{"compound": "cubic Ta₂Ca₂O₇", "space_group": "Fd-3m, #227", "method": "revTPSS", "enthalpy of formation [eV per atom]": -3.0}
{"compound": "trigonal ReWS₃Se", "space_group": "P3m1, #156", "method": "r2SCAN", "remark": "doubtful: it includes the strain energy of another functional's geometry", "enthalpy of formation [eV per atom]": -0.5}
{"compound": "tetragonal ordered Si₀.₅Ge₀.₅O₂", "space_group": "P-42₁m, #113", "method": "PBE", "enthalpy of formation [eV per atom]": -2.1}
{"compound": "monoclinic AlGa₆N₇", "space_group": "C2/m, #12", "method": "r²SCAN+rVV10", "enthalpy of formation [eV per atom]": -0.4}
{"compound": "trigonal TaSiC₂", "space_group": "P3m1, #156", "method": "optB86b-vdW", "remark": "doubtful: it includes the strain energy of another functional's geometry", "enthalpy of formation [eV per atom]": 0.4}
{"compound": "tetragonal ordered Ga₀.₅In₀.₅N", "space_group": "P4/nmm, #129", "method": "WC", "remark": "doubtful: it includes the strain energy of another functional's geometry", "enthalpy of formation [eV per atom]": 0.1}
{"compound": "trigonal ZrPtSe₄", "space_group": "P-3m1, #164", "method": "PET-MAD-S 1.6 (machine-learned potential)", "remark": "doubtful: it includes the strain energy of another functional's geometry", "enthalpy of formation [eV per atom]": -1.0}
{"compound": "trigonal ZrSnS₄", "space_group": "P-3m1, #164", "method": "PBE+D3(BJ)", "enthalpy of formation [eV per atom]": -1.1}
{"compound": "In3GaAl2As6", "space_group": "P3m1", "method": "PBEsol", "enthalpy of formation [eV per atom]": -0.3}
{"compound": "Ag5CuSn2", "space_group": "Pmm2", "method": "PBE", "remark": "doubtful: it includes the strain energy of another functional's geometry", "enthalpy of formation [eV per atom]": 0.0}
{"compound": "orthorhombic WNb₃Se₈", "space_group": "Imm2, #44", "method": "PBE+D3(BJ)", "enthalpy of formation [eV per atom]": -0.8}
{"compound": "rhombohedral ordered Mg₀.₂Hg₀.₈O", "space_group": "R3m, #160", "method": "PBE", "enthalpy of formation [eV per atom]": -0.6}
{"compound": "rhombohedral ordered PbSe₀.₅Te₀.₅", "space_group": "R-3m, #166", "method": "PBEsol", "enthalpy of formation [eV per atom]": -0.5}
{"compound": "hexagonal TaPBr", "space_group": "P-6m2, #187", "method": "PBE", "remark": "doubtful: it includes the strain energy of another functional's geometry", "enthalpy of formation [eV per atom]": -0.2}
{"compound": "trigonal K₂BiAsSnS₆", "space_group": "P3, #143", "method": "LDA", "enthalpy of formation [eV per atom]": -0.7}
{"compound": "orthorhombic NbVC₂", "space_group": "Imma, #74", "method": "PBE", "enthalpy of formation [eV per atom]": -0.5}